{"compound": "Fe5Ga2Si", "space_group": "I4/mmm", "system": "+0.75% isotropic strain within the (001) plane", "method": "DFT-PBEsol", "total magnetic moment per atom [μ_B/atom]": 0.30}
{"compound": "Ta2VSnSe8", "space_group": "P3m1", "method": "r2SCAN+rVV10", "density of states N(E) averaged over approximately E_F ± 0.4 eV [states/eV per atom]": 0.447, "degree of spin polarisation around E_F [%]": 34.21, "maximum local spin moment [Bohr magnetons]": 1.471}